Relaxed structures from a DFT study of C on Si's site near the interface of SiO2 on the polar faces of 4H-SiC

They can include metastable forms and reference structures, such as a clean host or a free molecule. Learned potentials proposed many of the starting structures, and made any amorphous part.

A periodic cell (C92H8O63Si119), relaxed in r2SCAN:
282
Lattice="11.0972 0 0 -0.4268 11.089 0 -0.8096 0.6209 25.9901" pbc="T T T"
C 4.049 4.645 0.499
C 3.148 7.639 0.582
C 10.84 0.126 0.74
C 7.951 1.061 0.711
C 4.913 1.65 0.653
C 0.964 5.322 0.706
C 6.142 6.876 0.682
C 8.261 9.04 0.684
C 1.874 2.397 0.753
C 10.005 3.069 0.761
C 7.021 3.905 0.763
C 9.175 6.085 0.789
C 0.171 8.303 0.787
C 5.291 9.833 0.769
C 2.304 10.577 0.752
Si 3.612 2.91 1.235
Si 2.744 5.868 1.154
Si 7.024 10.336 1.249
Si 6.585 2.188 1.334
Si 5.727 5.143 1.282
Si 7.841 7.337 1.331
Si 4.862 8.1 1.308
Si 1.881 8.833 1.323
Si 1.443 0.675 1.369
Si 0.594 3.595 1.363
Si 8.729 4.332 1.367
Si -0.236 6.601 1.42
Si 9.969 9.515 1.355
Si 4.02 11.055 1.356
Si 9.625 1.379 1.47
C 2.744 5.855 3.113
C 6.588 2.161 3.224
C 3.611 2.909 3.161
C 0.611 3.623 3.246
C 8.729 4.368 3.245
C 5.721 5.121 3.185
C 7.868 7.327 3.218
C 4.867 8.081 3.198
C 1.898 8.814 3.217
C 9.992 9.531 3.243
C 7.027 10.323 3.177
C 4.026 11.045 3.236
C 1.46 0.679 3.251
C 9.595 1.399 3.311
C -0.229 6.582 3.275
Si 5.304 3.395 3.834
Si 2.333 4.137 3.812
Si 7.432 5.603 3.842
Si 4.442 6.351 3.812
Si 1.49 7.082 3.84
Si 6.584 8.58 3.819
Si 6.165 0.438 3.85
Si 3.176 1.187 3.85
Si 0.202 1.906 3.907
Si 8.293 2.642 3.876
Si 10.438 4.854 3.879
Si 9.574 7.815 3.874
Si 3.599 9.315 3.854
Si 0.611 10.035 3.867
Si 8.72 10.761 3.883
C 6.167 0.422 5.747
C 5.31 3.385 5.738
C 2.339 4.131 5.728
C 7.439 5.6 5.738
C 4.451 6.348 5.721
C 1.49 7.079 5.74
C 6.586 8.57 5.726
C 3.18 1.177 5.756
C 0.197 1.903 5.786
C 8.294 2.637 5.761
C 10.44 4.855 5.762
C 9.581 7.813 5.761
C 3.604 9.308 5.753
C 0.619 10.034 5.767
C 8.722 10.761 5.769
Si 1.478 0.673 6.399
Si 9.576 1.4 6.38
Si 6.584 2.142 6.373
Si 3.61 2.897 6.382
Si 0.637 3.634 6.377
Si 8.725 4.366 6.367
Si 5.727 5.115 6.356
Si 2.76 5.849 6.378
Si -0.219 6.583 6.366
Si 7.862 7.332 6.356
Si 4.882 8.071 6.366
Si 1.905 8.803 6.385
Si 10.008 9.537 6.393
Si 7.013 10.282 6.388
Si 4.034 11.03 6.386
C 8.732 4.36 8.248
C 5.727 5.113 8.244
C -0.211 6.584 8.247
C 7.863 7.334 8.236
C 1.48 0.672 8.293
C 9.578 1.393 8.257
C 6.582 2.129 8.26
C 3.614 2.887 8.286
C 0.645 3.63 8.259
C 2.76 5.844 8.281
C 4.888 8.066 8.266
C 1.908 8.799 8.28
C 10.012 9.537 8.282
C 7.015 10.281 8.285
C 4.035 11.023 8.288
Si 6.995 3.859 8.84
Si 9.164 6.116 8.83
Si 7.876 0.919 8.917
Si 4.884 1.653 8.942
Si 1.911 2.402 8.929
Si 10.041 3.108 8.853
Si 4.035 4.609 8.921
Si 1.054 5.347 8.914
Si 6.166 6.832 8.89
Si 3.191 7.567 8.92
Si 0.2 8.302 8.905
Si 8.298 9.047 8.905
Si 5.31 9.786 8.925
Si 2.333 10.524 8.921
Si -0.662 11.268 8.912
C 10.056 3.093 10.717
C 6.99 3.845 10.694
C 9.167 6.118 10.683
C 7.883 0.919 10.831
C 1.911 2.405 10.842
C 4.041 4.604 10.834
C 1.056 5.339 10.83
C 6.172 6.826 10.791
C 3.199 7.564 10.83
C 0.2 8.293 10.8
C 8.3 9.043 10.803
C 5.313 9.782 10.835
C 2.331 10.521 10.815
C -0.663 11.272 10.808
C 4.884 1.648 10.877
Si 8.737 4.352 11.113
Si 1.477 0.671 11.427
Si 5.776 5.088 11.398
Si -0.251 6.558 11.41
Si 7.887 7.296 11.399
Si 1.905 8.795 11.434
Si 10.018 9.539 11.406
Si 9.592 1.423 11.461
Si 6.611 2.159 11.46
Si 3.604 2.894 11.516
Si 0.608 3.616 11.47
Si 2.77 5.839 11.467
Si 4.909 8.056 11.473
Si 7.025 10.276 11.451
Si 4.026 10.996 11.493
C 8.747 4.333 12.838
C 1.482 0.666 13.291
C 5.823 5.07 13.28
C -0.274 6.527 13.317
C 7.909 7.264 13.301
C 1.893 8.787 13.316
C 10.022 9.55 13.277
C 7.029 10.273 13.344
C 9.591 1.447 13.444
C 6.628 2.167 13.395
C 0.571 3.615 13.432
C 2.793 5.85 13.378
C 4.933 8.044 13.42
C 4.026 10.975 13.423
C 3.587 2.907 13.493
Si 7.644 5.43 13.814
Si 8.362 2.873 13.899
Si 10.201 4.785 13.871
Si 4.567 6.287 13.939
Si 1.433 7.063 13.921
Si 9.605 7.807 13.864
Si 0.624 10.029 13.901
Si 8.738 10.774 13.942
Si 6.177 0.42 13.985
Si 3.164 1.131 14.005
Si 0.23 1.861 14.02
Si 5.358 3.401 13.976
Si 6.675 8.521 13.984
Si 3.578 9.207 14.05
Si 2.252 4.188 14.064
C 8.724 4.402 15.165
H 1.283 7.139 15.372
O 9.554 7.944 15.499
O 6.063 0.411 15.603
O 2.939 0.987 15.644
O 5.541 3.607 15.606
O 4.817 6.146 15.571
O 7.01 8.565 15.622
O 0.666 10.169 15.553
O 8.752 10.523 15.579
O 0.421 1.624 15.687
O 1.99 4.485 15.681
O 3.397 8.931 15.679
Si 8.509 9.014 16.145
Si 1.506 0.497 16.258
H 8.702 4.436 16.251
Si 5.205 4.888 16.536
H 10.362 1.737 17.144
Si 2.427 5.122 17.116
O 2.549 6.737 17.117
Si 3.225 8.211 17.133
Si 6.257 0.765 17.157
O 7.468 1.82 17.269
O 3.894 4.517 17.406
O 6.275 5.263 17.682
O 8.81 8.97 17.718
O 4.909 1.444 17.763
O 4.702 8.166 17.799
O 6.146 10.437 17.903
O 1.148 11.378 17.873
O 9.989 1.51 18.006
O 2.231 9.058 18.11
Si 8.578 2.163 18.412
O 1.511 4.621 18.351
O 8.738 3.798 18.483
O 8.93 6.485 18.72
Si 5.652 9.12 18.701
Si 8.476 8.011 18.953
Si 1.516 10.219 18.956
Si 4.513 2.205 19.142
O 2.937 2.566 19.189
Si 5.87 5.017 19.277
O 6.91 8.233 19.254
O 5.424 3.48 19.452
Si 8.697 5.055 19.494
O 0.019 9.675 19.544
Si 1.857 3.671 19.641
H 4.843 5.95 19.734
O 8.024 1.55 19.78
O 4.772 9.575 19.957
O 7.222 5.207 20.146
O 0.493 2.989 20.163
O 4.828 1.156 20.316
O 9.424 8.437 20.279
O 2.4 10.594 20.259
C -0.594 9.084 20.51
O 9.802 4.866 20.648
Si 3.987 10.752 20.716
O 2.459 4.548 20.899
Si 8.612 1.076 21.253
Si -0.563 3.545 21.284
O 9.02 10.86 21.275
O 9.463 2.454 21.694
O 1.064 6.594 21.699
O -0.023 8.931 21.661
O 7.221 1.056 22.194
Si 1.651 5.146 22.177
O 4.475 10.646 22.246
O 0.39 4.154 22.489
Si 0.236 7.587 22.65
Si 5.591 11.541 23.061
O 9.973 6.868 23.16
O 2.496 5.481 23.519
O 5.146 1.52 23.878
O 1.155 8.042 23.887
O 8.855 4.501 24.081
O 4.131 3.712 24.229
O 3.928 8.208 24.235
O 9.774 2.057 24.306
O 5.052 6.011 24.294
O 6.669 8.249 24.265
O 2.411 10.179 24.339
O 8.709 10.374 24.339
O 6.153 10.658 24.288
O -0.009 11.223 24.32
O 2.559 1.648 24.386
Si 9.598 5.926 24.442
Si 3.668 5.179 24.608
Si 2.441 8.612 24.72
Si 4.037 2.22 24.766
Si 5.307 7.531 24.802
Si 7.308 9.682 24.811
Si 1.48 11.355 24.901
Si 9.621 11.638 24.852
Si 8.798 3.147 25.016
O -0.077 5.743 25.249
O 7.438 2.17 25.302
O 8.557 6.804 25.329
H 0.99 3.026 25.648
H 6.24 4.508 25.658
H -0.66 8.878 25.681
H 4.451 10.476 25.666

A periodic cell (C92H8O63Si119, charge +3, net moment 1 μB), relaxed in r2SCAN:
282
Lattice="11.0972 0 0 -0.4268 11.089 0 -0.8096 0.6209 25.9901" pbc="T T T"
C 4.078 4.614 0.488
C 4.962 1.609 0.619
C 3.195 7.608 0.614
C 10.873 0.097 0.747
C 7.981 1.021 0.719
C 1.905 2.367 0.737
C 0.973 5.269 0.691
C 6.187 6.843 0.686
C 8.302 9.015 0.678
C 2.342 10.549 0.731
C 10.024 3.029 0.772
C 7.046 3.869 0.763
C 9.213 6.035 0.776
C 0.209 8.277 0.779
C 5.325 9.797 0.762
Si 3.647 2.88 1.209
Si 2.777 5.848 1.157
Si 6.606 2.157 1.338
Si 5.752 5.116 1.284
Si 7.867 7.327 1.344
Si 4.898 8.072 1.32
Si 1.923 8.814 1.324
Si 7.047 10.308 1.256
Si 4.053 11.03 1.341
Si 1.479 0.646 1.36
Si 0.612 3.552 1.375
Si 8.748 4.292 1.381
Si -0.203 6.597 1.433
Si 10.001 9.494 1.363
Si 9.65 1.345 1.487
C 3.636 2.883 3.145
C 2.761 5.829 3.11
C 1.484 0.657 3.244
C 6.61 2.136 3.224
C 0.632 3.596 3.249
C 5.741 5.098 3.183
C 7.895 7.306 3.22
C 4.894 8.059 3.204
C 1.92 8.795 3.215
C 10.017 9.509 3.245
C 7.05 10.297 3.177
C 4.051 11.023 3.225
C 9.616 1.375 3.321
C 8.748 4.345 3.25
C -0.208 6.56 3.273
Si 3.198 1.168 3.844
Si 5.319 3.375 3.832
Si 2.354 4.112 3.809
Si 7.448 5.583 3.847
Si 4.46 6.331 3.814
Si 1.514 7.068 3.843
Si 6.602 8.563 3.828
Si 6.181 0.418 3.852
Si 0.223 1.883 3.912
Si 8.309 2.621 3.883
Si 10.456 4.831 3.882
Si 9.593 7.801 3.884
Si 3.62 9.299 3.855
Si 0.633 10.02 3.87
Si 8.738 10.741 3.89
C 6.179 0.408 5.746
C 3.194 1.164 5.75
C 5.321 3.372 5.734
C 2.352 4.117 5.724
C 7.45 5.589 5.738
C 4.461 6.335 5.719
C 1.502 7.066 5.738
C 6.599 8.557 5.727
C 0.21 1.889 5.787
C 8.305 2.624 5.763
C 10.452 4.842 5.761
C 9.594 7.8 5.763
C 3.617 9.296 5.75
C 0.631 10.023 5.766
C 8.733 10.746 5.772
Si 1.493 0.66 6.4
Si 9.589 1.388 6.384
Si 6.595 2.128 6.375
Si 3.622 2.883 6.382
Si 0.649 3.62 6.377
Si 8.737 4.353 6.369
Si 5.738 5.101 6.357
Si 2.772 5.834 6.378
Si -0.206 6.57 6.369
Si 7.874 7.318 6.361
Si 4.893 8.058 6.367
Si 1.918 8.791 6.386
Si 10.022 9.525 6.397
Si 7.025 10.269 6.393
Si 4.046 11.018 6.387
C 8.732 4.358 8.247
C 5.727 5.113 8.242
C -0.21 6.582 8.245
C 7.863 7.333 8.237
C 1.481 0.671 8.291
C 9.578 1.392 8.258
C 6.582 2.127 8.259
C 3.615 2.886 8.284
C 0.646 3.629 8.259
C 2.761 5.842 8.277
C 4.888 8.065 8.264
C 1.909 8.798 8.278
C 10.013 9.536 8.281
C 7.015 10.28 8.285
C 4.036 11.022 8.286
Si 6.994 3.855 8.843
Si 9.167 6.114 8.832
Si 7.877 0.916 8.922
Si 4.885 1.65 8.947
Si 1.914 2.399 8.932
Si 10.042 3.106 8.858
Si 4.037 4.606 8.925
Si 1.057 5.345 8.917
Si 6.167 6.83 8.895
Si 3.192 7.564 8.922
Si 0.203 8.3 8.907
Si 8.3 9.045 8.909
Si 5.311 9.782 8.928
Si 2.336 10.521 8.923
Si -0.659 11.265 8.915
C 10.047 3.101 10.72
C 6.975 3.855 10.694
C 9.156 6.129 10.68
C 7.871 0.93 10.831
C 1.902 2.417 10.837
C 4.031 4.615 10.832
C 1.046 5.35 10.825
C 6.158 6.838 10.792
C 3.186 7.575 10.827
C 0.187 8.303 10.796
C 8.287 9.053 10.802
C 5.301 9.792 10.833
C 2.321 10.532 10.811
C -0.674 11.283 10.805
C 4.873 1.658 10.877
Si 8.717 4.369 11.117
Si 1.462 0.687 11.429
Si 5.759 5.105 11.409
Si -0.268 6.572 11.414
Si 7.869 7.311 11.405
Si 1.885 8.811 11.437
Si 10.001 9.554 11.411
Si 9.575 1.437 11.47
Si 6.594 2.176 11.472
Si 3.59 2.913 11.525
Si 0.594 3.635 11.476
Si 2.754 5.855 11.473
Si 4.888 8.073 11.483
Si 7.007 10.292 11.458
Si 4.01 11.011 11.502
C 8.733 4.344 12.84
C 1.464 0.688 13.285
C 5.807 5.09 13.287
C -0.295 6.543 13.313
C 7.889 7.279 13.298
C 1.865 8.807 13.309
C 10.003 9.567 13.277
C 7.006 10.291 13.344
C 9.571 1.463 13.437
C 6.608 2.189 13.402
C 0.555 3.637 13.421
C 2.774 5.87 13.373
C 4.903 8.068 13.423
C 4.006 10.994 13.424
C 3.57 2.932 13.488
Si 7.624 5.449 13.823
Si 8.341 2.893 13.907
Si 10.183 4.807 13.876
Si 4.54 6.313 13.949
Si 1.408 7.086 13.921
Si 9.582 7.826 13.867
Si 0.599 10.056 13.907
Si 8.714 10.792 13.946
Si 6.154 0.444 13.995
Si 3.145 1.161 14.001
Si 0.207 1.89 14.009
Si 5.334 3.429 13.996
Si 6.643 8.539 13.983
Si 2.229 4.215 14.072
Si 3.536 9.234 14.063
C 8.707 4.425 15.168
H 1.246 7.163 15.367
O 9.52 7.96 15.498
O 6.041 0.461 15.61
O 2.92 1.034 15.633
O 5.495 3.65 15.624
O 4.777 6.185 15.574
O 6.966 8.58 15.615
O 0.632 10.225 15.553
O 8.719 10.539 15.577
O 0.394 1.682 15.669
O 1.954 4.523 15.677
O 3.282 8.985 15.678
Si 8.464 9.026 16.132
Si 1.481 0.561 16.24
H 8.686 4.475 16.253
Si 5.155 4.937 16.554
H 10.364 1.865 17.091
Si 2.361 5.173 17.119
O 2.433 6.791 17.121
Si 3.057 8.287 17.143
Si 6.202 0.822 17.166
O 7.389 1.918 17.289
O 3.836 4.588 17.42
O 6.225 5.316 17.701
O 8.735 8.984 17.701
O 4.85 1.476 17.781
O 4.545 8.252 17.772
O 9.95 1.673 17.945
O 6.104 10.495 17.911
O 1.103 11.51 17.852
O 2.038 9.132 18.112
Si 8.543 2.323 18.348
O 1.441 4.645 18.338
O 8.67 3.94 18.539
Si 5.526 9.171 18.657
O 8.952 6.659 19.032
Si 8.345 8.143 19.002
Si 1.389 10.348 18.953
Si 4.457 2.25 19.155
O 2.883 2.604 19.191
O 6.752 8.23 19.178
Si 5.789 5.069 19.29
O 5.391 3.513 19.452
Si 1.808 3.717 19.631
Si 8.621 5.16 19.621
O -0.165 9.986 19.554
O 8.077 1.593 19.732
H 4.736 5.978 19.73
O 4.666 9.639 19.918
O 0.434 3.038 20.165
O 7.119 5.281 20.194
O 8.999 9.111 20.219
C 9.838 10.095 20.21
O 4.776 1.21 20.347
O 2.303 10.678 20.252
Si 3.896 10.8 20.701
O 9.672 4.833 20.791
O 9.512 11.167 20.83
O 2.419 4.583 20.883
Si 8.646 1.192 21.166
Si -0.555 3.58 21.336
O 9.523 2.396 21.766
O 1.062 6.631 21.755
O 7.41 0.723 22.104
O -0.196 9.018 22.148
Si 1.653 5.187 22.183
O 4.466 10.642 22.214
O 0.404 4.161 22.525
Si 0.226 7.6 22.753
Si 5.631 11.454 23.011
O 9.98 6.747 23.173
O 2.542 5.44 23.512
O 5.3 1.56 23.768
O 8.815 4.44 24.094
O 1.192 7.832 24.057
O 4.191 3.68 24.223
O 2.691 1.549 24.328
O 9.778 2.027 24.317
O 5.104 5.975 24.298
O 3.979 8.183 24.262
O 6.731 8.207 24.277
O 2.386 10.079 24.308
O 8.727 10.379 24.308
O 6.168 10.602 24.261
O 0.026 11.256 24.313
Si 9.591 5.846 24.43
Si 3.713 5.145 24.585
Si 4.144 2.172 24.705
Si 2.472 8.531 24.743
Si 5.354 7.495 24.799
Si 7.346 9.652 24.804
Si 1.53 11.306 24.868
Si 9.658 11.618 24.867
Si 8.801 3.101 25.036
O 7.453 2.115 25.322
O -0.101 5.678 25.286
O 8.586 6.751 25.357
H 1.007 3.002 25.631
H 6.269 4.476 25.658
H -0.622 8.846 25.673
H 4.484 10.423 25.658

A periodic cell (C92H8O63Si119, charge +3, net moment 1 μB), relaxed in r2SCAN:
282
Lattice="11.0972 0 0 -0.4268 11.089 0 -0.8096 0.6209 25.9901" pbc="T T T"
C 4.047 4.653 0.501
C 3.149 7.651 0.573
C 10.835 0.135 0.735
C 7.945 1.074 0.695
C 4.893 1.664 0.67
C 0.959 5.326 0.69
C 6.144 6.886 0.674
C 8.267 9.053 0.667
C 2.296 10.586 0.746
C 1.867 2.41 0.755
C 10 3.075 0.752
C 7.014 3.911 0.755
C 9.179 6.089 0.767
C 0.172 8.312 0.777
C 5.287 9.845 0.76
Si 2.744 5.884 1.149
Si 3.599 2.928 1.248
Si 7.017 10.349 1.24
Si 6.57 2.2 1.331
Si 5.723 5.155 1.28
Si 7.837 7.353 1.323
Si 4.86 8.112 1.302
Si 1.881 8.845 1.319
Si 1.438 0.687 1.368
Si 0.584 3.604 1.363
Si 8.721 4.339 1.359
Si -0.238 6.618 1.418
Si 9.967 9.526 1.354
Si 4.01 11.065 1.357
Si 9.616 1.39 1.468
C 2.741 5.862 3.107
C 1.457 0.685 3.249
C 6.587 2.164 3.218
C 3.606 2.917 3.167
C 0.608 3.63 3.244
C 8.728 4.374 3.237
C 5.72 5.126 3.181
C 7.871 7.333 3.208
C 4.867 8.086 3.192
C 1.897 8.82 3.212
C 9.993 9.537 3.238
C 7.028 10.328 3.167
C 4.024 11.048 3.234
C 9.593 1.405 3.307
C -0.229 6.587 3.267
Si 6.16 0.444 3.849
Si 5.299 3.404 3.834
Si 2.327 4.147 3.815
Si 7.428 5.611 3.839
Si 4.439 6.359 3.81
Si 1.49 7.092 3.839
Si 6.58 8.589 3.816
Si 3.172 1.194 3.852
Si 0.198 1.914 3.907
Si 8.288 2.65 3.873
Si 10.432 4.862 3.878
Si 9.571 7.825 3.874
Si 3.596 9.322 3.855
Si 0.61 10.043 3.868
Si 8.716 10.77 3.881
C 6.168 0.422 5.744
C 5.311 3.387 5.735
C 2.339 4.134 5.728
C 7.441 5.603 5.733
C 4.451 6.35 5.717
C 1.492 7.081 5.737
C 6.588 8.572 5.719
C 3.181 1.179 5.755
C 0.199 1.906 5.785
C 8.295 2.639 5.757
C 10.44 4.858 5.758
C 9.584 7.815 5.757
C 3.606 9.309 5.75
C 0.621 10.036 5.764
C 8.723 10.762 5.766
Si 1.482 0.673 6.401
Si 9.58 1.402 6.381
Si 6.587 2.141 6.374
Si 3.612 2.896 6.385
Si 0.638 3.634 6.38
Si 8.728 4.366 6.367
Si 5.731 5.114 6.356
Si 2.763 5.849 6.38
Si -0.215 6.583 6.368
Si 7.866 7.332 6.356
Si 4.886 8.07 6.366
Si 1.909 8.802 6.387
Si 10.013 9.537 6.394
Si 7.017 10.281 6.389
Si 4.038 11.029 6.388
C 8.734 4.36 8.246
C 5.729 5.113 8.241
C -0.208 6.584 8.246
C 7.866 7.334 8.233
C 1.482 0.672 8.292
C 9.58 1.393 8.257
C 6.584 2.127 8.258
C 3.615 2.887 8.286
C 0.648 3.631 8.261
C 2.763 5.844 8.279
C 4.891 8.066 8.263
C 1.911 8.799 8.279
C 10.015 9.538 8.28
C 7.017 10.28 8.282
C 4.038 11.022 8.286
Si 6.998 3.855 8.842
Si 9.17 6.114 8.832
Si 7.881 0.914 8.921
Si 4.888 1.649 8.947
Si 1.916 2.398 8.936
Si 10.045 3.106 8.86
Si 4.04 4.605 8.926
Si 1.061 5.345 8.921
Si 6.172 6.829 8.893
Si 3.197 7.564 8.924
Si 0.207 8.299 8.909
Si 8.304 9.044 8.908
Si 5.315 9.781 8.928
Si 2.338 10.521 8.925
Si -0.656 11.265 8.917
C 10.062 3.088 10.724
C 6.992 3.842 10.693
C 9.172 6.116 10.682
C 7.887 0.916 10.83
C 1.915 2.403 10.843
C 4.046 4.601 10.834
C 1.062 5.336 10.832
C 6.177 6.822 10.788
C 3.204 7.56 10.83
C 0.204 8.29 10.8
C 8.304 9.039 10.801
C 5.317 9.778 10.832
C 2.335 10.518 10.814
C -0.659 11.27 10.808
C 4.887 1.645 10.876
Si 8.732 4.358 11.117
Si 1.478 0.671 11.436
Si 5.776 5.089 11.405
Si -0.25 6.558 11.42
Si 7.887 7.297 11.406
Si 1.906 8.793 11.441
Si 10.018 9.539 11.413
Si 9.592 1.423 11.473
Si 6.612 2.158 11.467
Si 3.606 2.895 11.526
Si 0.61 3.617 11.485
Si 2.772 5.839 11.479
Si 4.912 8.054 11.479
Si 7.026 10.275 11.456
Si 4.027 10.995 11.5
C 8.762 4.32 12.841
C 1.489 0.659 13.295
C 5.834 5.061 13.281
C -0.266 6.52 13.323
C 7.919 7.255 13.302
C 1.901 8.778 13.316
C 10.029 9.543 13.279
C 7.037 10.265 13.341
C 9.598 1.44 13.444
C 6.636 2.158 13.396
C 0.58 3.608 13.438
C 2.801 5.843 13.384
C 4.944 8.034 13.415
C 4.033 10.966 13.421
C 3.595 2.9 13.494
Si 7.649 5.425 13.822
Si 8.366 2.868 13.907
Si 10.208 4.782 13.882
Si 4.574 6.28 13.95
Si 1.439 7.059 13.934
Si 9.611 7.802 13.872
Si 0.63 10.021 13.906
Si 8.742 10.77 13.946
Si 6.183 0.412 13.988
Si 3.171 1.126 14.01
Si 0.234 1.854 14.032
Si 5.364 3.394 13.983
Si 6.68 8.515 13.988
Si 3.587 9.198 14.049
Si 2.259 4.182 14.078
C 8.725 4.399 15.168
H 1.289 7.135 15.384
O 9.557 7.942 15.504
O 6.073 0.393 15.602
O 2.948 0.979 15.645
O 5.554 3.595 15.609
O 4.825 6.131 15.578
O 7.014 8.564 15.622
O 0.677 10.156 15.555
O 8.757 10.526 15.58
O 0.423 1.609 15.696
O 1.993 4.469 15.69
O 3.421 8.903 15.669
Si 8.513 9.016 16.142
Si 1.517 0.485 16.255
H 8.701 4.44 16.253
Si 5.211 4.871 16.545
Si 2.433 5.098 17.129
O 2.562 6.712 17.121
Si 3.26 8.175 17.119
Si 6.24 0.749 17.156
H 10.385 1.664 17.158
O 7.454 1.81 17.28
O 3.901 4.489 17.413
O 4.895 1.443 17.746
O 6.282 5.241 17.693
O 8.807 8.98 17.718
O 4.735 8.132 17.787
O 6.136 10.435 17.923
O 1.152 11.363 17.871
O 9.986 1.467 18.018
O 2.286 9.049 18.087
Si 8.588 2.158 18.378
O 1.517 4.596 18.366
O 8.756 3.775 18.507
O 8.93 6.48 18.692
Si 5.65 9.1 18.704
Si 8.468 7.998 18.927
Si 1.562 10.195 18.921
Si 4.507 2.19 19.134
O 2.927 2.529 19.207
Si 5.865 4.997 19.285
O 6.92 8.236 19.273
O 5.43 3.455 19.464
Si 8.696 5.064 19.483
O 0.063 9.582 19.482
Si 1.855 3.643 19.651
H 4.84 5.929 19.747
O 8.044 1.505 19.768
O 4.765 9.539 19.965
O 7.228 5.187 20.146
O 0.47 2.983 20.183
O 2.396 10.582 20.25
O 4.854 1.124 20.288
O 9.425 8.452 20.264
C -0.518 8.97 20.441
O 9.817 4.918 20.632
Si 3.984 10.731 20.697
O 2.468 4.499 20.919
Si 8.42 1.329 21.32
Si -0.559 3.612 21.282
O 8.79 10.97 21.379
O 0.025 8.877 21.605
O 9.4 2.561 21.71
O 1.097 6.571 21.692
Si 1.674 5.126 22.185
O 4.46 10.648 22.236
O 7.112 1.211 22.259
O 0.381 4.168 22.505
Si 0.272 7.556 22.645
O 9.99 6.867 23.146
Si 5.507 11.547 23.099
O 2.492 5.473 23.536
O 1.17 8.051 23.876
O 5.074 1.47 23.961
O 8.853 4.507 24.073
O 4.15 3.717 24.236
O 3.942 8.238 24.228
O 9.75 2.053 24.286
O 5.051 6.022 24.291
O 6.683 8.248 24.261
O 2.408 10.203 24.331
O 8.7 10.396 24.286
O 6.167 10.655 24.252
O -0.023 11.221 24.307
O 2.505 1.688 24.402
Si 9.599 5.931 24.424
Si 3.676 5.183 24.611
Si 2.452 8.633 24.707
Si 3.982 2.244 24.797
Si 5.31 7.541 24.79
Si 7.313 9.682 24.794
Si 1.465 11.368 24.895
Si 9.617 11.646 24.854
Si 8.791 3.155 25.009
O -0.082 5.765 25.248
O 7.428 2.174 25.295
O 8.566 6.814 25.322
H 0.988 3.044 25.649
H 6.232 4.513 25.65
H -0.658 8.884 25.672
H 4.442 10.488 25.658
